Calculated properties

B substituting for Si at the metastable form of the coincidence interface of Si-terminated NiSi2(111) with O-terminated α-quartz SiO2(0001), solute replacing the most open Si atom, one per 0.88 nm², 7:4 surface-cell coincidence, 19.1° rotation, strain on SiO₂ 2.4% and 2.4% by DFT-r2SCAN (remark: not checked against measurements; an idealized interface, with no sites tried inside the SiO2; the partner has distorted; the clean interface may be only metastable) -> segregation energy from a substitutional site in bulk NiSi2 (negative if bound) -0.12 eV